Q: What does r2SCAN meta-GGA give for a bromine substitutional on oxygen (Br_{O}) in wurtzite ZnO [P6₃mc] (defect charge of +1) (remark: such values missed their lab check, which had only other elements)?
A: The initial-state Zn 2p ΔBE referenced to the defect-free host (1 atom, distance to defect center 2.5 Å, algebraic minimum over 2 nonequivalent sites at that distance) is 1.02 eV, the mean Zn 2p BE shift vs. defect-free bulk in the initial-state approximation (3 atoms 2.5 Å from the defect centre, higher-valued of 2 groups at this distance) is 1.18 eV and the initial-state Zn 2p core-level binding energy shift relative to the pristine crystal for an atom 3.3 Å from the defect center is 0.47 eV.

Q: What does r2SCAN+rVV10 give for GaEt3 adsorbed on Si(100)-(2×1), with one F on each dimer atom (coverage 0.85 per nm², reacted: split into GaC4H10F (with F from the surface, unbound) and C2H5 (on Si), 1 Ga-C bond opened) (remark: not checked against measurements; other products may be lower)?
A: The energy change on reactive adsorption of the gas-phase molecule (negative if exothermic) is -1.68 eV.

Q: What does PBE0-D3(BJ)/SMD//B3LYP-D4 with no outer waters give for the aqueous conversion of [Te(OH)3(H2O)2]⁺ (distorted square pyramidal, singlet) to [Te(OH)3(H2O)]⁺ (seesaw, singlet) (stoichiometry completed with H₂O(l)) (remark: not checked against measurements)?
A: The standard Gibbs energy difference (products − reactants) at 25 °C is -1.5 kJ mol⁻¹.

Q: What does r2SCAN meta-GGA give for an Ir atom dissolved interstitially in amorphous HfSiO₄ (charge state 0, averaged over the lowest-energy site in each cell) (remark: this method missed its lab check; a learned potential made the glass)?
A: The nearest-neighbour distance from Ir is 2.02 angstrom.

Task: estimate the r2SCAN on r2SCAN+rVV10 geometries result for an N atom (bonded to 2 H and C, and to Hf of the surface; donating an H bond to O) of intact adsorbed aniline on clean m-HfO₂(001) (adsorption density 0.95 nm⁻²) (remark: the surface is metastable, as it has a lower form).
Answer: Q_Bader of N (ground state) -1.34 e, Bader charge on core-ionised N, counting the hole's positive charge -1.32 e and ΔN_Bader of the adsorbate (core-hole state minus ground state, overestimates charge transfer) 0.17

Q: What does r2SCAN + SOC + Boltzmann transport with a constant mean free path give for AuCd-type MoIr (after r2SCAN structural relaxation, unit cell with b < a < c) (remark: the same calculation in r2SCAN missed its lab check)?
A: The weak-field ordinary Hall coefficient at 295 K with the magnetic field along the a axis is 1.80 ×10⁻¹⁰ m³/C, the initial slope dρ_H/dB of the ordinary Hall resistivity for B ∥ b at 295 K (negative if electron-like) is 1.77 ×10⁻¹⁰ m³/C, the ordinary part of the weak-field Hall coefficient at 295 K for H//c (R_H < 0 if electron-like) is 0.416 ×10⁻¹⁰ m³/C and the low-field ordinary Hall constant at 295 K, averaged over field directions (positive if hole-like) is 1.33 ×10⁻¹⁰ m³/C.

Q: What does r2SCAN meta-GGA give for an O atom (bonded to 3 In and 1 Ga; 3.47 Å from the defect) at interstitial H (charge -1; as H on metal; nearest metals In at 1.8 Å, Ga at 1.9 Å, Ga at 2.5 Å, Ga at 2.8 Å and In at 3.8 Å) in a-InGaZnO₄ cooled at a rate of 3 × 10¹² K/s (remark: such values missed their lab check; a learned potential made the glass; usually not the lowest form at this charge; includes a lasting rearrangement of the glass)?
A: The ¹⁷O quadrupole coupling constant (C_Q) is -2.51 MHz and the quadrupolar asymmetry parameter η_Q is 0.17.

Q: What does r2SCAN-D4//ωB97X-D3(BJ) give for the gas-phase dissociative electron attachment e⁻ + TiCl4(NMe3) → TiCl4⁻ + NMe3 (remark: not checked against measurements)?
A: The thermodynamic energy threshold E_thr at 0 K is -1.78 eV.

Task: estimate the harmonic transition-state theory on RPBE//rev-vdW-DF2 result for the reaction tmeda* → CH3N(CH3)CH2CHN(CH3)CH3* + H* on Ni/Si-terminated NiSi(010) (axes b < a < c) (tmeda: tetramethylethylenediamine).
Answer: log10 of the backward rate constant in site⁻¹ s⁻¹ at 300 °C and unit coverages 2.2 and log10 of the reaction probability per incident gas molecule at 300 °C -16.1

Task: estimate the rev-vdW-DF2//r2SCAN+rVV10 result for the reaction Li* + F* + C2H6(g) → Li(C2H5)* + HF(g) at a top Li atom (originally bonded to 5 F) on LiF(100) (surface unit cell of 1.18 nm²) (remark: not checked against measurements).
Answer: ligand-uptake reaction energy 3.79 eV

Task: estimate the HSE06-D3(BJ)//r2SCAN+rVV10 result for the reaction Sr* + 2 F* + pyridine(g) → Sr vacancy + SrF2(py)(g) (py = pyridine) at a top Sr atom (originally bonded to 7 F) on SrF2(111) (1.29 nm² cell) (remark: not checked against measurements).
Answer: energy change of the overall reaction per etched atom 5.69 eV

Q: What does HSE06 hybrid DFT give for O interstitial in amorphous In-Ga-O (In:Ga = 1:2) (at a site where it rests at charge 0 as a peroxide ion, with O bonded to Ga at 2.01 Å, Ga at 2.10 Å, In at 2.45 Å, and O bonded to Ga at 1.94 Å, In at 2.33 Å, Fermi level at the conduction band minimum, against ½O2) (remark: a learned potential made the glass; not checked against measurements, and a related check on crystals missed; one site in one model)?
A: The formation energy in charge state 0 is 0.90 eV and the formation energy in charge state -2 is -1.41 eV.